DFT results

Calculations on the reaction H* + H* → H2(g) (recombinative desorption) at two bonded surface atoms (C-H and C-H) on diamond(110) covered with H (1.07 nm² cell) with r2SCAN+rVV10 yield a zero-point correction to the reaction energy (to the separated products) of -0.44 eV.

With r2SCAN+rVV10, we obtain for the etch step *Zn + *OH + HI(g) → *Zn-I + H2O(g) (HI turning OH into H2O) on hydroxylated (0001) surface of wurtzite ZnO, with bridging OH at 5.6 nm⁻² (1.08 nm² cell) (remark: the polar slab has an unscreened field) a zero-point correction to the reaction energy (from the separated reactants to the separated products) of 0.11 eV.

With r2SCAN+rVV10, we obtain for the reaction SnH3* → SnH2* + H* (decomposition of an adsorbed fragment; the group's H moves to a surface Si atom that is three or more bonds from its site, and its Sn atom bonds to a surface Si atom that is two bonds from its site) at the two atoms of one dimer (Si-SnH3 and Si-H) on Si0.5Ge0.5(001)-(2×1) at the Si in-plane lattice parameter (ε = −2.0%), otherwise clean (2.36 nm² cell) (remark: a state with two lone dangling bonds may have a lower, spin-polarized form; one random arrangement of the alloy) a zero-point correction to the reaction energy of 0.04 eV.

Calculations on the reaction Cl* + AlMe2* → AlMe2Cl (ligand's removal by a reducing agent's fragment; following AlMe2Cl → AlMe2* + Cl*; the grafted Al is bonded to two Al of the surface) on bare Al(111) (1.10 nm² cell) with r2SCAN+rVV10 yield a zero-point correction to the reaction energy (to the separated products) of 0.01 eV.

With r2SCAN+rVV10, we obtain for the etch step *Ga + *NH + HF(g) + NH3(g) → *Ga-F + *NH-H + NH3(g) (HF splitting its H-F bond over Ga and NH, with NH3 as the proton's relay) on GaN(10-10) with coadsorbed NH2 (one on each surface Ga) and H (one on each surface N) (0.99 nm² cell) (remark: other bonds change too) a zero-point correction to the reaction energy (from the separated reactants to the separated products) of 0.11 eV.

With r2SCAN+rVV10, we obtain for the ligand transfer F* + CCl4 → Cl* + CFCl3, which hands Cl to a top Hf atom (originally bonded to 5 F and 3 O) on F-covered monoclinic HfO2(-111), 18.3 F atoms/nm² (1.31 nm² cell) (remark: other bonds change too; the product has a lower form; the starting site has a lower form; the surface is metastable, as it has a lower form) a zero-point correction to the reaction energy (from the separated reactants to the separated products) of 0.02 eV.

Calculations on the reaction O-AlBr2* + H2O → O-AlBr(OH)* + HBr (co-reactant's ligand exchange; following O-H* + AlBr3 → O-AlBr2* + HBr; the grafted Al is bonded to one O and one OH of the surface) on low-cristobalite SiO2(101) carrying 4.9 single (Q³) SiOH groups per 100 Å² (1.63 nm² cell) with r2SCAN+rVV10 yield a zero-point correction to the reaction energy (from the separated reactants to the separated products) of -0.06 eV.

Calculations on the etch step (*AsH)(*Br)2GaBr → the surface without it + GaBr3(g) (GaBr3 leaving; once the site has reacted with 3 HBr) on unpassivated In0.5Ga0.5As(110) surface (1.46 nm² cell) with r2SCAN+rVV10 (remark: the alloy is an ordered stand-in) yield a zero-point correction to the reaction energy (to the separated products) of -0.03 eV.